Calculated properties

formula	space group	case	theory	remark	result
wurtzite GaN	P6₃mc, No. 186	H-O pair (Hᵢ–O_N), charge 0, atom: O with 4 Ga at 1.92 to 2.13 Å, part of the defect	PBEsol ΔSCF on r²SCAN geometries	such values missed their lab check	core-level O 1s binding-energy shift (relative to O on N's site at charge +1) -1.06 eV
hydroxylated rutile SnO2(110), with 4.7 terminal OH and 4.7 bridging OH per nm²	-	butanethiol adsorbed, 1.29 nm² cell	transition-state theory on r²SCAN+rVV10	not checked against measurements; sensitive to the slab's thickness	Arrhenius activation energy of molecular desorption (250 °C) 0.56 eV; log10 of the prefactor of molecular desorption in s⁻¹ (250 °C) 17.1; log10 of the rate constant of molecular desorption in s⁻¹ (150 °C) 10.4; log10 of the rate constant of molecular desorption in s⁻¹ (250 °C) 11.7; log10 of the rate constant of molecular desorption in s⁻¹ (350 °C) 12.6